Computed values

1. Hf2S (hafnium sulfide) in #194: SOGGA (remark: doubtful) density of states within about 0.2 eV of the Fermi energy 0.443 states/eV per atom
2. α-B, +1.6% (11-20) biaxial strain: optB88-vdW electron effective mass 0.67 mₑ [lab value: unstrained B (β-rhombohedral, R-3m): electron mass 4.5 m_e]
3. SiCl4 in #217, in the unit cell of SiBr4: HSE06+D3 energy at which optical absorption first reaches 10 per micrometre 8.383 eV, spectral reflectance at 589 nm 3.385 %, index of refraction n for 589 nm light 1.451, k (589 nm) 0.000, index of refraction n for 193 nm light 1.611, k (193 nm) 0.000
4. Hf2Mo intermetallic in #12: PBEsol density of states within about 0.2 eV of the Fermi energy 0.912 states/eV per atom, Voigt–Reuss–Hill shear modulus 65.33 GPa, Young's modulus (Voigt–Reuss–Hill average) 170.0 GPa, ν_VRH 0.301, polycrystalline longitudinal elastic wave velocity v_l 4.174 km s⁻¹, transverse wave speed c_T in a polycrystalline solid 2.228 km s⁻¹
5. Cs2NaMnH6 in P-3m1, spins 120° spiral: BLYP magnetic moment per atom 0.0 μ_B/atom
6. Ba3Mg3CdAu4 intermetallic in #8: WC density of states within about 0.4 eV of the Fermi energy 0.534 states/eV per atom
7. Mg3Y2O6 (magnesium yttrium oxide) in #160: r2SCAN formation enthalpy -3.2 eV per atom
8. IrNi4 intermetallic in #139: SevenNet-l3i5 (machine-learned potential) elastic stiffness c44 124.5 GPa, ν_VRH 0.328, polycrystalline longitudinal elastic wave velocity v_l 5.183 km s⁻¹, transverse wave speed c_T in a polycrystalline solid 2.620 km s⁻¹, Debye characteristic temperature from elastic data 384.6 K
9. Cu9In2Ge (copper indium germanide) in #123: r2SCAN density of states within about 0.4 eV of the Fermi energy 0.294 states/eV per atom
10. Fe2Co3PtNi2 in Cmmm: PBEsol formation enthalpy -0.1 eV per atom
11. InCrO2 in C2/m: PET-OMat-S (machine-learned potential) volume per atom 13 Å^3/atom
12. In3Al3PSb5 in Pmm2: HSE06 (remark: doubtful: it includes the strain energy of another functional's geometry) formation enthalpy 0.1 eV per atom
13. triclinic WCuO4: HSE06 computed band-gap energy 2.9 eV [lab value: band gap 2.3 eV]
14. TaW4Mo4 intermetallic in #139: r2SCAN volume per atom 16 Å^3/atom
15. Sn2SeTe in Cm, -1% uniaxial strain along [100]: r²SCAN+rVV10 direction-averaged hole mass m_h (harmonic mean) 0.156 mₑ, E(ε) − E(0) 0.535 meV per atom, applied uniaxial stress (σ > 0 for tension) -0.550 GPa
16. FePtCuNi2 intermetallic in #6, Pm chemical order, 43% hetero-pairs: MACE-MPA-0 (machine-learned potential) E_rel (reference: Pm ordering, 47% unlike pairs) -6.386 meV per atom
17. ScI3 (scandium iodide) in #176: HISS computed band-gap energy 3.2 eV
18. UH2O4 in Cmce, +2% biaxial strain in the (100) plane: HSE06 (remark: doubtful) electron effective mass 4.01 mₑ
19. RuRh2Al3 intermetallic in #164: HISS computed band-gap energy 0.0 eV
20. BaSr2Sc4O9 (barium strontium scandium oxide) in #166: r2SCAN electron effective mass 0.70 mₑ
21. BeP2 (beryllium phosphide) in #14, at 10 GPa: PBEsol0 computed band-gap energy 2.2 eV
22. ordered Ba0.25Sr0.5Ca0.25Hf0.5Ti0.5O3 in #160: DD-RSH-CAM computed band-gap energy 5.2 eV
23. Ti2Co7 intermetallic in #69: LDA computed band-gap energy 0.0 eV
24. CoNiAl2 intermetallic in #139: EAM (force field) lowest q = 0 optical phonon frequency ν_opt (minus sign if imaginary) 99.29 cm^-1
25. ordered Ga0.75Al0.25As0.75Sb0.25 in #160, (0001)-plane biaxial strain: +2.4%, cell clamped out of plane: HSE06 computed band-gap energy 0.5 eV
26. NiAg5In4 intermetallic in #12, +2.4% (001) biaxial strain: rMS-RPBEl density of states within about 0.2 eV of the Fermi energy 0.445 states/eV per atom
27. TiWS2Se2 in #187, +1.2% (0001) biaxial strain: rev-vdW-DF2 (remark: doubtful: the average over energy may be far from the value at the Fermi level itself, and can even change the other way) density of states within about 0.2 eV of the Fermi energy 0.493 states/eV per atom
28. Rh7In intermetallic in #225: HSE06 volume per atom 14 Å^3/atom
29. Ru3RhNiAl5 intermetallic in #99: r2SCAN formation enthalpy -0.8 eV per atom
30. Ta6PtAl intermetallic in #200: MACE-MPA-0 (machine-learned potential) lowest q = 0 optical phonon frequency ν_opt (minus sign if imaginary) 72.24 cm^-1
31. TaP (tantalum phosphide) in #225: r2SCAN volume per atom 16 Å^3/atom
32. NbVB2 (niobium vanadium boride) in #2: MS-PBEl density of states within about 0.4 eV of the Fermi energy 0.290 states/eV per atom